Simulation summary

rev-vdW-DF2 run on GeH3Cl (monochlorogermane) [Cmc2_1] finished: density ρ = 2.28 g/cm^3, energy relative to competing phases = 84 meV/atom
DFT-r2SCAN run on ZrGe2O6 [R3] finished: density ρ = 5.41 g/cm^3, energy relative to competing phases = 127 meV/atom, cohesive energy Ec = 5.73 eV/atom
DFT-r2SCAN run on K2S2O7 (potassium pyrosulphate) [C2] finished: density ρ = 2.31 g/cm^3, cohesive energy Ec = 4.26 eV/atom; vs observed: K2S2O7 (monoclinic, C2/c): density 2.512 g/cm³
r2SCAN+rVV10 run on LaBi2O4I [P4/mmm] finished: density ρ = 8.05 g/cm^3, energy relative to competing phases = -74 meV/atom, cohesive energy Ec = 4.88 eV/atom
r2SCAN+rVV10 run on CeGeO4 (cerium(IV) germanate) [I4_1/a] finished: density ρ = 6.41 g/cm^3, energy relative to competing phases = 34 meV/atom, cohesive energy Ec = 6.10 eV/atom
r2SCAN+rVV10 run on KNaBe2F6 [P1] finished: density ρ = 2.39 g/cm^3, cohesive energy Ec = 4.87 eV/atom
DFT-r2SCAN run on SrNbO3 [P4/mbm] finished: density ρ = 5.80 g/cm^3, energy relative to competing phases = 0 meV/atom, cohesive energy Ec = 6.45 eV/atom, density of states at the Fermi level = 0.25 per eV per atom
DFT-r2SCAN run on BaUO2F4 [I-4] finished: density ρ = 4.61 g/cm^3, energy relative to competing phases = 148 meV/atom, cohesive energy Ec = 5.71 eV/atom
DFT-r2SCAN run on HfSi17N24 [Pm] finished: density ρ = 3.67 g/cm^3, energy relative to competing phases = 42 meV/atom, cohesive energy Ec = 6.05 eV/atom
DFT-r2SCAN run on MgPd5Se [P4/mmm] finished: density ρ = 9.44 g/cm^3, energy relative to competing phases = -13 meV/atom, cohesive energy Ec = 3.97 eV/atom, density of states at the Fermi level = 0.35 per eV per atom
r2SCAN+rVV10 run on KNaTe [Pnma] finished: density ρ = 3.16 g/cm^3, energy relative to competing phases = -53 meV/atom, cohesive energy Ec = 2.73 eV/atom
r2SCAN+rVV10 run on LiSbF6 [R-3] finished: density ρ = 4.18 g/cm^3, energy relative to competing phases = -149 meV/atom, cohesive energy Ec = 3.99 eV/atom